First-principles data

Si: silicon with 3 Si and 1 H added, in charge state +1, structure c05041 was studied in PBEsol, where its energy difference ΔE with respect to the starting configuration equals 2.01 eV.